Simulation summary

Calculations on Hf incorporated on the Al sublattice (HfAl) in alpha-aluminum oxide (space group No. 167) (charge q = 0, spin moment 1 μB, orientationally averaged) with PBEsol (partly with r2SCAN force constants) + T-matrix and Boltzmann transport (remark: the same calculation in r2SCAN missed its lab check; leaves out scattering by the defect's spin or reorientation; may not be converged in the phonon mesh; the force constants are rough; sensitive to a small gap between the defect's levels) yield a phonon thermal conductivity at 300 K and a defect density of 1 × 10¹⁷ cm⁻³ of 36.4 W/mK, a κ_lat(300 K) at a defect concentration of 1×10¹⁸ cm⁻³ of 36.0 W/mK, a phonon contribution to the thermal conductivity at 300 K with 1 × 10¹⁹ defects per cm³ of 33.6 W/mK, a lattice thermal conductivity (LTC) with 1 × 10^20 defects/cm^3 at T = 300 K of 25.1 W/mK and a κph (T = 300 K, n_def = 1 × 10²¹ cm⁻³) of 10.9 W/mK.

With r2SCAN + T-matrix and Boltzmann transport, we obtain for N incorporated on the Ge sublattice (NGe) in zinc-blende Ge0.5Si0.5 (ordered structure, neutral defect with 1 unpaired electron, N relaxed off-site, defect concentration 1×10²⁰ cm⁻³) (remark: this method missed its lab check; leaves out scattering by the defect's spin or reorientation; the real, disordered material conducts heat much less well) a 300 K lattice thermal conductivity with phonon MFPs boundary-limited to 20 nm of 7.16 W/mK, a 300 K lattice thermal conductivity with phonon MFPs boundary-limited to 100 nm of 13.9 W/mK and a 300 K lattice thermal conductivity with phonon MFPs boundary-limited to 1000 nm of 25.7 W/mK.

With PBEsol (partly with r2SCAN force constants) + T-matrix and Boltzmann transport, we obtain for F incorporated on the As sublattice (FAs) in indium arsenide (off-centre F configuration, q = +2, n_def = 1 × 10^20 cm^-3, phonon–electron scattering omitted) (remark: the same calculation in r2SCAN missed its lab check on dopants that give free carriers; the defect's scattering is probably a little low; the host's gap nearly or wholly closes in this functional; rough, as a distortion around the defect is nearly unstable) a 300 K lattice thermal conductivity with phonon MFPs boundary-limited to 20 nm of 2.12 W/mK, a 300 K lattice thermal conductivity with phonon MFPs boundary-limited to 100 nm of 3.27 W/mK and a 300 K lattice thermal conductivity with phonon MFPs boundary-limited to 1000 nm of 4.67 W/mK.

Calculations on P incorporated on the Ga sublattice (PGa) in indium gallium zinc oxide (space group No. 160) (ordered structure, charge state +2, phonon-carrier scattering neglected, directionally averaged) with HSE06 (partly with r2SCAN force constants) + T-matrix and Boltzmann transport (remark: the same calculation in r2SCAN missed its lab check on dopants that give free carriers; the defect's scattering is probably a little low; the real, disordered material conducts heat much less well) yield a phonon thermal conductivity at 300 K and a defect density of 1 × 10¹⁷ cm⁻³ of 25.4 W/mK, a κ_lat(300 K) at a defect concentration of 1×10¹⁸ cm⁻³ of 25.3 W/mK, a phonon contribution to the thermal conductivity at 300 K with 1 × 10¹⁹ defects per cm³ of 24.8 W/mK, a lattice thermal conductivity (LTC) with 1 × 10^20 defects/cm^3 at T = 300 K of 21.3 W/mK and a κph (T = 300 K, n_def = 1 × 10²¹ cm⁻³) of 12.7 W/mK.

With HSE06 (partly with r2SCAN force constants) + T-matrix and Boltzmann transport, we obtain for In on Si's site in β-Si3N4 (space group P63/m) (charge -3, In relaxed off the site, like an interstitial beside a vacancy, no free-carrier scattering, averaged over directions) (remark: the same calculation in r2SCAN missed its lab check on dopants that give free carriers; the defect's scattering is probably a little low; this method makes the pure crystal's conductivity far too high) a phonon thermal conductivity at 300 K and a defect density of 1 × 10¹⁷ cm⁻³ of 203 W/mK, a κ_lat(300 K) at a defect concentration of 1×10¹⁸ cm⁻³ of 192 W/mK, a phonon contribution to the thermal conductivity at 300 K with 1 × 10¹⁹ defects per cm³ of 144 W/mK and a lattice thermal conductivity (LTC) with 1 × 10^20 defects/cm^3 at T = 300 K of 59.2 W/mK.

With r2SCAN + T-matrix and Boltzmann transport, we obtain for Cr incorporated on the Al sublattice (CrAl) in aluminum nitride (isotropic average, +1 charge state, 2 unpaired spins, electron-phonon scattering not included) (remark: this method missed its lab check on dopants that give free carriers; the defect's scattering is probably a little low; leaves out scattering by the defect's spin or reorientation) a phonon thermal conductivity at 300 K and a defect density of 1 × 10¹⁷ cm⁻³ of 344 W/mK, a κ_lat(300 K) at a defect concentration of 1×10¹⁸ cm⁻³ of 341 W/mK, a phonon contribution to the thermal conductivity at 300 K with 1 × 10¹⁹ defects per cm³ of 314 W/mK, a lattice thermal conductivity (LTC) with 1 × 10^20 defects/cm^3 at T = 300 K of 210 W/mK and a κph (T = 300 K, n_def = 1 × 10²¹ cm⁻³) of 88.9 W/mK.

With r2SCAN + T-matrix and Boltzmann transport, we obtain for N on Si's site in diamond cubic Si (space group Fd-3m) (neutral, 1 unpaired electron, N relaxed off the site, 1e20 defects/cm³) (remark: this method missed its lab check; leaves out scattering by the defect's spin or reorientation) a lattice thermal conductivity at 300 K with defect scattering from the mass difference only of 149 W/mK and a lattice thermal conductivity at 300 K with defect scattering from force-constant changes only of 87.2 W/mK.

With PBEsol (partly with r2SCAN force constants) + T-matrix and Boltzmann transport, we obtain for F incorporated on the As sublattice (FAs) in gallium arsenide (charge state +2, off-center F, free-carrier scattering neglected) (remark: the same calculation in r2SCAN missed its lab check on dopants that give free carriers; the defect's scattering is probably a little low) a phonon thermal conductivity at 300 K and a defect density of 1 × 10¹⁷ cm⁻³ of 35.8 W/mK, a κ_lat(300 K) at a defect concentration of 1×10¹⁸ cm⁻³ of 34.8 W/mK, a phonon contribution to the thermal conductivity at 300 K with 1 × 10¹⁹ defects per cm³ of 28.7 W/mK, a lattice thermal conductivity (LTC) with 1 × 10^20 defects/cm^3 at T = 300 K of 15.1 W/mK and a κph (T = 300 K, n_def = 1 × 10²¹ cm⁻³) of 5.39 W/mK.

With HSE06 (partly with r2SCAN force constants) + T-matrix and Boltzmann transport, we obtain for C incorporated on the P sublattice (CP) in indium phosphide (N_defect = 1e20 cm^-3, charge state -1, free-carrier scattering omitted) (remark: the same calculation in r2SCAN missed its lab check on dopants that give free carriers; the defect's scattering is probably a little low) a lattice thermal conductivity at 300 K with defect scattering from force-constant changes only of 45.8 W/mK.

Calculations on Hf incorporated on the B sublattice (HfB) in cubic boron arsenide (space group No. 216) (charge state +1, off-center Hf, free-carrier scattering neglected) with r2SCAN + T-matrix and Boltzmann transport (remark: this method missed its lab check on dopants that give free carriers; rough, as it's largely extrapolated to long waves) yield a κph (T = 300 K, n_def = 1 × 10²¹ cm⁻³) of 25.4 W/mK.

With HSE06 (partly with r2SCAN force constants) + T-matrix and Boltzmann transport, we obtain for a substitutional Fe impurity (FeC) in carbon (space group No. 227) (electrically neutral) (remark: the same calculation in r2SCAN missed its lab check; rough, as it's largely extrapolated to long waves; from a small supercell, whose images affect the defect strongly) a κph (T = 300 K, n_def = 1 × 10²¹ cm⁻³) of 221 W/mK.

With PBEsol (partly with r2SCAN force constants) + T-matrix and Boltzmann transport, we obtain for Ni incorporated on the Mg sublattice (NiMg) in magnesium oxide (N_defect = 1e20 cm^-3, charge state +2, free-carrier scattering omitted) (remark: the same calculation in r2SCAN missed its lab check on dopants that give free carriers) a lattice thermal conductivity at 300 K with defect scattering from the mass difference only of 46.8 W/mK.

Calculations on C incorporated on the Hf sublattice (CHf) in monoclinic hafnia (space group No. 14) (q = -4, C relaxed off-site to a vacancy–interstitial-like geometry, no electron–phonon scattering, isotropic average) with HSE06 (partly with r2SCAN force constants) + T-matrix and Boltzmann transport (remark: the same calculation in r2SCAN missed its lab check on dopants that give free carriers; the defect's scattering is probably a little low; the host's anharmonic force constants fit less well than usual) yield a phonon thermal conductivity at 300 K and a defect density of 1 × 10¹⁷ cm⁻³ of 13.0 W/mK, a κ_lat(300 K) at a defect concentration of 1×10¹⁸ cm⁻³ of 13.0 W/mK, a phonon contribution to the thermal conductivity at 300 K with 1 × 10¹⁹ defects per cm³ of 12.2 W/mK, a lattice thermal conductivity (LTC) with 1 × 10^20 defects/cm^3 at T = 300 K of 8.54 W/mK and a κph (T = 300 K, n_def = 1 × 10²¹ cm⁻³) of 3.72 W/mK.

With PBEsol (partly with r2SCAN force constants) + T-matrix and Boltzmann transport, we obtain for Nb incorporated on the C sublattice (NbC) in β-silicon carbide (off-centre Nb configuration, q = +1, n_def = 1 × 10^20 cm^-3, phonon–electron scattering omitted) (remark: the same calculation in r2SCAN missed its lab check on dopants that give free carriers; the defect's scattering is probably a little low; may not be converged in the phonon mesh; from a small supercell, whose images affect the defect strongly) a 300 K lattice thermal conductivity with phonon MFPs boundary-limited to 20 nm of 25.1 W/mK, a 300 K lattice thermal conductivity with phonon MFPs boundary-limited to 100 nm of 46.5 W/mK and a 300 K lattice thermal conductivity with phonon MFPs boundary-limited to 1000 nm of 67.7 W/mK.

With PBEsol (partly with r2SCAN force constants) + T-matrix and Boltzmann transport, we obtain for Ru incorporated on the Ga sublattice (RuGa) in gallium nitride (charge state +1, free-carrier scattering neglected, defect concentration 1 × 10²⁰ cm⁻³, directionally averaged) (remark: the same calculation in r2SCAN missed its lab check on dopants that give free carriers; the defect's scattering is probably a little low; from a small supercell, whose images affect the defect strongly) a 300 K lattice thermal conductivity with phonon MFPs boundary-limited to 20 nm of 16.5 W/mK, a 300 K lattice thermal conductivity with phonon MFPs boundary-limited to 100 nm of 37.2 W/mK and a 300 K lattice thermal conductivity with phonon MFPs boundary-limited to 1000 nm of 73.7 W/mK.

Calculations on a substitutional H impurity (HGe) in germanium (q = -3, H relaxed off-site to a vacancy–interstitial-like geometry, no electron–phonon scattering, defect density 1e20 cm⁻³) with PBEsol (partly with r2SCAN force constants) + T-matrix and Boltzmann transport (remark: the same calculation in r2SCAN missed its lab check on dopants that give free carriers; rough, as its electronic state depends on the k-points; the host's gap nearly or wholly closes in this functional; rough, as an atom is too loosely held to be harmonic; sensitive to a small gap between the defect's levels) yield a 300 K lattice thermal conductivity with phonon MFPs boundary-limited to 20 nm of 4.44 W/mK, a 300 K lattice thermal conductivity with phonon MFPs boundary-limited to 100 nm of 6.52 W/mK and a 300 K lattice thermal conductivity with phonon MFPs boundary-limited to 1000 nm of 8.33 W/mK.

With HSE06 (partly with r2SCAN force constants) + T-matrix and Boltzmann transport, we obtain for Ge on In's site in wurtzite InN (space group P63mc) (charge +1, no free-carrier scattering, 1e20 defects/cm³) (remark: the same calculation in r2SCAN missed its lab check on dopants that give free carriers; the defect's scattering is probably a little low) an in-plane (⊥ c) lattice thermal conductivity at 300 K of 75.7 W/mK and a phonon thermal conductivity parallel to the c-axis at T = 300 K of 78.8 W/mK.

Calculations on S incorporated on the O sublattice (SO) in β-gallium(III) oxide (threefold-coordinated O site (two octahedral Ga neighbors), neutral charge state, defect concentration 1×10²⁰ cm⁻³, lattice parameters b < c < a) with HSE06 (partly with r2SCAN force constants) + T-matrix and Boltzmann transport (remark: the same calculation in r2SCAN missed its lab check) yield a lattice thermal conductivity κ_lat in the [100] direction at 300 K of 11.7 W/mK, a κL along b at 300 K of 18.1 W/mK and a lattice contribution to the thermal conductivity normal to both the a and b axes at 300 K of 15.7 W/mK.

With PBEsol (partly with r2SCAN force constants) + T-matrix and Boltzmann transport, we obtain for In incorporated on the Ga sublattice (InGa) in gallium antimonide (defect conc. 1E20/cm³, charge 0) (remark: the same calculation in r2SCAN missed its lab check; the host's gap nearly or wholly closes in this functional) a lattice thermal conductivity at 300 K with defect scattering from the mass difference only of 25.8 W/mK and a lattice thermal conductivity at 300 K with defect scattering from force-constant changes only of 26.2 W/mK.

With HSE06 (partly with r2SCAN force constants) + T-matrix and Boltzmann transport, we obtain for Nb incorporated on the Sn sublattice (NbSn) in cassiterite (tin dioxide) (charge state +1, free-carrier scattering neglected, defect concentration 1 × 10²⁰ cm⁻³, directionally averaged) (remark: the same calculation in r2SCAN missed its lab check on dopants that give free carriers; the defect's scattering is probably a little low; the change in the bonds probably reaches beyond the atoms calculated) a 300 K lattice thermal conductivity with phonon MFPs boundary-limited to 20 nm of 11.2 W/mK, a 300 K lattice thermal conductivity with phonon MFPs boundary-limited to 100 nm of 20.8 W/mK and a 300 K lattice thermal conductivity with phonon MFPs boundary-limited to 1000 nm of 32.6 W/mK.

With HSE06 (partly with r2SCAN force constants) + T-matrix and Boltzmann transport, we obtain for As on Al's site in AlSb (space group F-43m) (neutral) (remark: the same calculation in r2SCAN missed its lab check; from a small supercell, whose images affect the defect strongly) a phonon thermal conductivity at 300 K and a defect density of 1 × 10¹⁷ cm⁻³ of 68.2 W/mK, a κ_lat(300 K) at a defect concentration of 1×10¹⁸ cm⁻³ of 64.7 W/mK, a phonon contribution to the thermal conductivity at 300 K with 1 × 10¹⁹ defects per cm³ of 48.1 W/mK, a lattice thermal conductivity (LTC) with 1 × 10^20 defects/cm^3 at T = 300 K of 20.4 W/mK and a κph (T = 300 K, n_def = 1 × 10²¹ cm⁻³) of 5.83 W/mK.